First-principles data

compound & system & theory & remark & electric quadrupole coupling constant C_Q of the O-17 nucleus [MHz] & quadrupolar asymmetry parameter η$_Q$ \\
\hline
InGaZnO$_4$ quenched into the amorphous state at 270 K ps⁻¹ & O atom (bonded to 1 In, 1 Ga and 1 Zn at 1.78 to 2.16 Å), non-defective cell, melt-quench realization 2 & DFT (r2SCAN) & such values missed their lab check; a learned potential made the glass & 4.54 & 0.39 \\